Formula  Space group  System  Method  Remark  Result  experiment
wurtzite MgTe  P63mc  (11-20) surface, 11.4 Å film  HSE06@PBE  -  calculated electronic band gap 3.44 eV  bulk MgTe (β, wurtzite, P63mc): band gap = 3.49 eV (direct)
Pb2SnTiO6  P4mm  neutral Sn-on-Ti antisite, 40-atom cell, from the pure elements  DFT-LDA  doubtful: it includes the strain energy of another functional's geometry  formation energy 5.25 eV  -
SnSi3O8  P2  -  GGA-PBEsol  -  heat of formation -2.40 eV per atom  -
Li₂MnFeV₂O₈  C2/m, #12  -  GGA-PBEsol  doubtful  mass density 3.927 g/cm^3; length of lattice vector b 5.701 Å; unit cell dimension c 6.193 Å; mean Fe–neighbor distance (6 nearest neighbors) 2.077 Å  -
Zn₆TeS₂Se₃  C2, #5  (100) facet, 6.0 Å film  RPBE  -  E_vac − E_VBM 5.32 eV  -
Zn₆As₂PBr₃  P1, #1  -  DFT-LDA  doubtful: it includes the strain energy of another functional's geometry  excess enthalpy over a mechanical mixture of P2 Zn₂AsBr and P2 Zn₂PBr -2.973 meV per atom  -
hcp Li  -  neutral H at an interstitial site (Hᵢ), 48-atom cell  DFT-LDA  -  electronic density of states near the Fermi level (within about 0.4 eV) 0.441 states/eV per atom  -
α-PtO2  P-3m1  sheet, 1 layer  PET-OMat-S+D3(BJ) (machine-learned potential)  -  cleavage energy Ecl 0.45 J/m2  -
Bi₂ScAlO₆  R3, #146  -  GGA-PBE  doubtful: it includes the strain energy of another functional's geometry  heat of formation -2.22 eV per atom  -
CdHgSSe  P3m1, #156  (11-20) facet, 8.6 Å film  vdW-DF-cx  -  E_vac − E_VBM 5.84 eV  -
Cu₃NbSe₃S  R3m, #160  neutral missing Nb atom (VNb), 32-atom cell  GGA-PBE  -  mean outward displacement of first-shell atoms from the defect site -0.143 Å; maximum atomic displacement in the host lattice 0.176 Å  -
NiAs-type SnCu  -  Zn substitutional on Cu (ZnCu), 1 in 16  GGA-PBE  doubtful: it includes the strain energy of another functional's geometry  substitution energy E_sub 0.24 eV  -
brookite TiO₂  Pbca, #61  -  HSE  -  calculated electronic band gap 3.89 eV  band gap = 3.2 eV (brookite)
Si₃CGe₂  P3m1, #156  neutral missing Ge atom (VGe) (site 2 of 2), 24-atom cell  GGA-PBE  -  electronic density of states near the Fermi level (within about 0.4 eV) 0.251 states/eV per atom  -
GaAl₃O₆  R3, #146  Si substitutional on Al (SiAl) (site 1 of 3), 1 in 12  GGA-PBEsol  -  unit-cell edge length a 4.848 Å; unit cell dimension c 13.14 Å; mean dopant–neighbour distance over the 6 closest atoms 1.814 Å; volumetric strain based on volume per atom 0.807 %  -
YSc₂N₃  I4/mmm, #139  -  HSE  -  calculated largest energy gap near the Fermi level 0.985 eV; calculated gap between the highest occupied and lowest unoccupied levels 0.985 eV  -
NbNO  I4₁md, #109  (110) facet, 9.7 Å film  LAK  doubtful: it includes the strain energy of another functional's geometry  surface energy per unit area 1.53 J/m2  -
Ga₃Al₅As₈  P3m1, #156  Sn substitutional on Ga (SnGa) (site 2 of 3), 1 in 9  MACE-MPA-0 (machine-learned potential)  -  substitution energy E_sub 0.78 eV  -
BaSrAl8  C2/m  neutral Al vacancy (site 3 of 3), 30-atom cell, from the pure elements  r²SCAN  doubtful: it includes the strain energy of another functional's geometry  formation energy 1.42 eV  -
Mn₂Fe₃  Immm, #71  (001) facet, 6.3 Å film  MEAM (force field)  -  surface energy per unit area 2.12 J/m2  -
BN  P-6m2  -  PW91  -  me* 0.85 mₑ  -
Si₄GeSn₃  P2, #3  neutral missing Si atom (VSi) (site 2 of 3), 32-atom cell  GGA-PBEsol  -  electronic density of states near the Fermi level (within about 0.4 eV) 0.225 states/eV per atom  -
D023 ZrAl₃  -  neutral missing Al atom (VAl) (site 1 of 3), 40-atom cell, Al-rich  PET-MAD-S 1.6 (machine-learned potential)  -  formation energy 1.54 eV  -
Ga2Al3Sb5  Cm  -  PET-OMat-S (machine-learned potential)  -  V/N 30.2 Å³/atom  -
WMo₂S₆  -  2D slab  HSEsol  -  electron affinity (EA) 4.24 eV  -
Hf₂Nb₃WN₆  P3m1, #156  Ta substitutional on Nb (TaNb) (site 1 of 3), 16.7% Ta  GGA-PBE  -  unit-cell edge length a 3.010 Å; unit cell dimension c 16.78 Å; mean dopant–neighbour distance over the 6 closest atoms 2.199 Å; volumetric strain based on volume per atom -0.019 %  -
Au₃Ag₃Sn₂  Amm2, #38  -  GGA-PBE  -  unit-cell edge length a 5.085 Å; length of lattice vector b 5.991 Å; unit cell dimension c 10.28 Å  -
HfSiC₂  R3m, #160  -  GGA-PBE  -  unit-cell edge length a 3.316 Å; unit cell dimension c 16.82 Å  -
Mg2SnSiN4  I-4  Al substituting for Sn, 1 in 4  PBEsol+D3  doubtful: it includes the strain energy of another functional's geometry  substitution energy E_sub -1.21 eV  -
HfTi₄VN₆  P3m1, #156  O substitutional on N (O_N) (site 2 of 6), 4.17% O  r²SCAN  -  unit-cell edge length a 3.028 Å; unit cell dimension c 14.75 Å; volumetric strain based on volume per atom 0.319 %  -
GeSb2S2Te2  R3m  sheet, 1 layer  r2SCAN+rVV10  -  calculated lowest direct bandgap 0.807 eV  -
ZnSiN2  R3m  -  HSE06@PBE  -  calculated lowest direct bandgap 2.348 eV  -